Calculated properties

rhombohedral SnFe2PbO6 [R3, no. 146], under +6.75% shear between [1-100] and [11-20] | DFT (PBE) | mean distance to the nearest neighbour: 2.014 Å | shortest distance from Pb to its first shell of neighbours: 2.434 Å | longest distance from Pb to its first shell of neighbours: 2.654 Å
FeTaO4 [P21/c], +2.4% uniaxial strain along [100], other dimensions held | DFT (PBE) | mean distance to the nearest neighbour: 2.002 Å | shortest distance from Fe to its first shell of neighbours: 2.030 Å | longest distance from Fe to its first shell of neighbours: 2.100 Å
trigonal InAgPCl [P3m1, no. 156], +4.5% (10-10) biaxial strain, out-of-plane dimension fixed | DFT (PBE) | mean distance to the nearest neighbour: 2.481 Å | shortest distance from Cl to its first shell of neighbours: 2.545 Å | longest distance from Cl to its first shell of neighbours: 3.271 Å
LaPdGa2 [Cmmm], -3% uniaxial strain along [001], other dimensions held | DFT (PBE) | mean distance to the nearest neighbour: 2.714 Å | shortest distance from Ga to its first shell of neighbours: 2.513 Å | longest distance from Ga to its first shell of neighbours: 2.607 Å
hexagonal PbLiSi [P63/mmc, no. 194], lattice fixed to that of LiPbGe | DFT (PBEsol) | mean distance to the nearest neighbour: 2.942 Å | mean distance from the Si site to its 11 nearest neighbours: 3.124 Å
rhombohedral ordered Sn0.25Si0.25Ge0.5 [R-3m, no. 166], +2.25% (0001) biaxial strain, out-of-plane dimension fixed | DFT (PBE) | mean distance to the nearest neighbour: 2.548 Å | shortest distance from Ge to its first shell of neighbours: 2.460 Å | longest distance from Ge to its first shell of neighbours: 2.698 Å
monoclinic Al2Ga3InP6 [Cm, no. 8], +2.4% (100) biaxial strain, out-of-plane dimension fixed | DFT (PBE) | mean distance to the nearest neighbour: 2.419 Å | shortest distance from Al to its first shell of neighbours: 2.384 Å | longest distance from Al to its first shell of neighbours: 2.456 Å
Ti4GeSi7 [C2], +1.2% shear strain between [001] and [010] | r2SCAN meta-GGA | mean distance to the nearest neighbour: 2.530 Å | shortest distance from Si to its first shell of neighbours: 2.492 Å | longest distance from Si to its first shell of neighbours: 3.253 Å
BiSbSe2Te, 2D sheet, under an in-plane biaxial strain of +0.75% | DFT (PBEsol) | mean distance to the nearest neighbour: 2.892 Å | height between the outermost atoms: 7.128 Å | shortest distance from Sb to its first shell of neighbours: 2.808 Å | longest distance from Sb to its first shell of neighbours: 3.135 Å
Mn3Ga [Pm], +1.5% biaxial strain in the (001) plane, other dimensions held | DFT (PBEsol) | mean distance to the nearest neighbour: 2.460 Å | shortest distance from Mn to its first shell of neighbours: 2.408 Å | longest distance from Mn to its first shell of neighbours: 2.669 Å
tetragonal AuInSb2 [P-4m2, no. 115], lattice fixed to that of InGaSb2 | DFT (PBEsol) | mean distance to the nearest neighbour: 2.697 Å | mean distance from the Au site to its 4 nearest neighbours: 2.654 Å
tetragonal AlW4Zr2Ta [P4/mmm, no. 123], lattice fixed to that of TaNb2W4Al | r2SCAN meta-GGA | mean distance to the nearest neighbour: 2.768 Å | mean distance from the Zr site to its 8 nearest neighbours: 2.784 Å
tetradymite-type Sb2SeTe2, +1.6% (0001) biaxial strain, out-of-plane dimension fixed | PBE+D3(BJ) | mean distance to the nearest neighbour: 3.006 Å | shortest distance from Se to its first shell of neighbours: 3.016 Å | longest distance from Se to its first shell of neighbours: 3.016 Å
orthorhombic InCu2Sb [Pmma, no. 51], lattice fixed to that of Ni2InSb | DFT (PBE) | mean distance to the nearest neighbour: 2.588 Å | mean distance from the Cu site to its 8 nearest neighbours: 2.615 Å
monoclinic ordered Si2.5Ge0.5N4 [Cc, no. 9], under +4.5% shear between [001] and [010] | DFT (PBEsol) | mean distance to the nearest neighbour: 1.744 Å | shortest distance from Si to its first shell of neighbours: 1.718 Å | longest distance from Si to its first shell of neighbours: 1.771 Å
Nb2MoN3 [P-6m2], +3% uniaxial strain along [1-100], other dimensions held | r2SCAN meta-GGA | mean distance to the nearest neighbour: 2.190 Å | shortest distance from Nb to its first shell of neighbours: 2.211 Å | longest distance from Nb to its first shell of neighbours: 2.249 Å
ZrWGe4 [P2], +1.5% biaxial strain in the (001) plane, other dimensions held | DFT (PBE) | mean distance to the nearest neighbour: 2.702 Å | shortest distance from W to its first shell of neighbours: 2.687 Å | longest distance from W to its first shell of neighbours: 2.973 Å
tetragonal ZnPtCd2 [P4/mmm, no. 123], -3.6% (001) biaxial strain, out-of-plane dimension fixed | DFT (PBEsol) | mean distance to the nearest neighbour: 2.765 Å | shortest distance from Pt to its first shell of neighbours: 2.770 Å | longest distance from Pt to its first shell of neighbours: 2.834 Å
triclinic ordered TiSi0.5Ge0.5N2O [P1, no. 1], +1% (001) biaxial strain, out-of-plane dimension fixed | DFT (PBEsol) | mean distance to the nearest neighbour: 1.762 Å | shortest distance from Si to its first shell of neighbours: 1.655 Å | longest distance from Si to its first shell of neighbours: 1.758 Å
trigonal Pb3Ge13 [P3m1, no. 156], under +0.75% shear between [1-100] and [0001] | DFT (PBE) | mean distance to the nearest neighbour: 2.551 Å | shortest distance from Ge to its first shell of neighbours: 2.475 Å | longest distance from Ge to its first shell of neighbours: 2.807 Å
trigonal AgLaOS [P3m1, no. 156], uniaxial strain ∥ [1-100]: +3.6%, transverse dimensions constant | DFT (PBEsol) | mean distance to the nearest neighbour: 2.413 Å | shortest distance from La to its first shell of neighbours: 2.402 Å | longest distance from La to its first shell of neighbours: 2.484 Å
monoclinic Ta2Hf3S2Se8 [Cm, no. 8], +2% (010) biaxial strain, out-of-plane dimension fixed | PBE+D3(BJ) | mean distance to the nearest neighbour: 2.587 Å | shortest distance from Hf to its first shell of neighbours: 2.517 Å | longest distance from Hf to its first shell of neighbours: 2.738 Å
LaYScAlO6 [I-4], on the lattice of LaBiScAlO6 | DFT (PBEsol) | mean distance to the nearest neighbour: 2.026 Å | mean distance from the Y site to its 8 nearest neighbours: 2.538 Å
rhombohedral AlGa6P3As4 [R3m, no. 160], +2% (0001) biaxial strain, out-of-plane dimension fixed | DFT (PBEsol) | mean distance to the nearest neighbour: 2.421 Å | shortest distance from Ga to its first shell of neighbours: 2.370 Å | longest distance from Ga to its first shell of neighbours: 2.468 Å
monoclinic MoNbTi2Zr4Si8 [Cm, no. 8], uniaxial strain ∥ [010]: -2.4%, transverse dimensions constant | DFT (PBE) | mean distance to the nearest neighbour: 2.514 Å | shortest distance from Mo to its first shell of neighbours: 2.627 Å | longest distance from Mo to its first shell of neighbours: 2.795 Å
monoclinic Cu2AgNi [P2, no. 3], +4.5% (001) biaxial strain, out-of-plane dimension fixed | DFT (PBEsol) | mean distance to the nearest neighbour: 2.622 Å | shortest distance from Cu to its first shell of neighbours: 2.599 Å | longest distance from Cu to its first shell of neighbours: 2.836 Å
trigonal Sn2Fe6Zr3C [P-3m1, no. 164], lattice fixed to that of Ti3Fe6Sn2C | DFT (PBEsol) | mean distance to the nearest neighbour: 2.350 Å | mean distance from the Zr site to its first shell of neighbours: 2.668 Å
tetragonal Ge2SiN4 [I-42d, no. 122], +2% (001) biaxial strain, out-of-plane dimension fixed | DFT (PBEsol) | mean distance to the nearest neighbour: 1.793 Å | shortest distance from Ge to its first shell of neighbours: 1.872 Å | longest distance from Ge to its first shell of neighbours: 1.877 Å
MnFe2Ni9 [Cmmm], +3% biaxial strain in the (100) plane, other dimensions held | DFT (PBEsol) | mean distance to the nearest neighbour: 2.465 Å | shortest distance from Ni to its first shell of neighbours: 2.449 Å | longest distance from Ni to its first shell of neighbours: 2.593 Å
tetragonal TiNbN2 [P4/mmm, no. 123], +2% (100) biaxial strain, out-of-plane dimension fixed | DFT (PBEsol) | mean distance to the nearest neighbour: 2.170 Å | shortest distance from N to its first shell of neighbours: 2.170 Å | longest distance from N to its first shell of neighbours: 2.195 Å
T′-CuLa2O4 [I4/mmm, no. 139], lattice fixed to that of La2PdO4 | DFT (PBEsol) | mean distance to the nearest neighbour: 2.225 Å | mean distance from the Cu site to its 4 nearest neighbours: 2.021 Å
orthorhombic GaZn3 [Immm, no. 71], +2% (001) biaxial strain, out-of-plane dimension fixed | DFT (PBE) | mean distance to the nearest neighbour: 2.662 Å | shortest distance from Ga to its first shell of neighbours: 2.662 Å | longest distance from Ga to its first shell of neighbours: 2.967 Å